{"compound": "Si: the Si(001) surface with 1 Ge and 2 Si added, structure 995d37", "method": "PBEsol", "energy relative to the starting structure [eV]": 0.20}